formula  system  theory  remark  net areal density of Ir atoms added per cycle at 100 °C [atoms/nm²]  net areal density of Ir atoms added per cycle at 200 °C [atoms/nm²]
thermal ALD of Ir on Ir(211) using Ir(acac)3 and NH3  doses: 10 Pa for 2 s then 100 Pa for 10 s, with 5 s purges, acac: acetylacetonate  a mean-field microkinetic model on rev-vdW-DF2 (worse than guessing on published processes)  this model missed its lab check; every site acts as a step edge in the model; the model has no sink for the precursor's carbon, so any that stays limits growth; no growth of Ir, with solid C favoured; that may be false, as this functional puts deposition too far uphill  0.00  0.021